triclinic Be$_{2}$SnSiSbAs$_{3}$ (P1) / LDA (remark: doubtful: it includes the strain energy of another functional's geometry) / Be$_{2}$SnSiAs$_{4}$–Be$_{2}$SnSiSb$_{4}$ mixing energy (I$\bar{4}$ endmembers as reference): 17.32 meV/atom